Simulation summary

At the r2SCAN level, a defect pair of a Ta substitutional on Hf and an interstitial H atom (Ta_Hf–H_i) in ordered Hf0.5Zr0.5O2 (space group #7) (alloy with ordered site occupancies, energetically preferred defect structure taken separately for each charge) (remark: not checked against measurements) shows a relaxation volume ΔV_rel of the -2 charge state, Fermi energy at the valence band edge of 4.6 Å^3, a defect relaxation volume in charge state -2 at EF = E_CBM of 0.5 Å^3, a linear strain dependence of the formation energy under in-plane biaxial tension on (001), defect charge -2, Fermi level pinned at the valence band edge of -20 meV/% and a dE^f/dε under [100] uniaxial tension, charge state -2, EF = EV of 42 meV/%.
At the r2SCAN level, a Pt substitutional on Si (Pt_Si) in 3C-silicon carbide (space group #216) (minimum-energy configuration at every charge state) (remark: the spin is unsure; not checked against measurements) shows a relaxation volume ΔV_rel of the -1 charge state, Fermi energy at the valence band edge of 7.6 Å^3, a defect relaxation volume in charge state -1 at EF = E_CBM of 8.0 Å^3, a linear strain dependence of the formation energy under in-plane biaxial tension on (001), defect charge -1, Fermi level pinned at the valence band edge of -144 meV/% and a dE^f/dε under [110] uniaxial tension, charge state -1, EF = EV of -77 meV/%.
At the HSE06 level, a defect pair of a Ge substitutional on Al and a Ge substitutional on Al (Ge_Al–Ge_Al) in α-alumina (space group #167) (minimum-energy configuration at every charge state) (remark: the pair may not be bound; not checked against measurements) shows a relaxation volume ΔV_rel of the -2 charge state, Fermi energy at the valence band edge of 24.9 Å^3, a defect relaxation volume in charge state -2 at EF = E_CBM of 8.5 Å^3, a linear strain dependence of the formation energy under in-plane biaxial tension on (001), defect charge -2, Fermi level pinned at the valence band edge of -979 meV/%, a rate of change of the formation energy with uniaxial-stress tensile strain along [100], q = -2, Fermi energy at the valence band edge, lowest value over orientations of -371 meV/% and a max ∂E_form/∂ε for [100] uniaxial stress, tension positive, maximum taken over orientations, charge state q = -2, εF = VBM of -328 meV/%.